With r2SCAN+rVV10, we obtain for a surface O atom (bonded to 2 Hf, and to Hf of the adsorbate; 0.6 Å below the adsorbate-free surface's top heavy atom; one of 2 alike) beside the adsorbed product of the step O-H* + (O)2Hf(C5H5)(NMe2)* → (O)3Hf(C5H5)* + HNMe2 (earlier: HfCp(NMe2)3 binds at O-H and loses NMe2 as HNMe2, then the grafted group loses NMe2 as HNMe2 to another O-H) on hydroxylated monoclinic HfO2(-111), with 2.3 terminal OH and 2.3 bridging OH per nm² (coverage 0.76 per nm²) (remark: the product may have lower forms) a shortest O–Hf bond length of 2.12 Å, a maximum O–Hf bond length of 2.22 Å and a bond length between surface O and adsorbate Hf of 1.97 Å.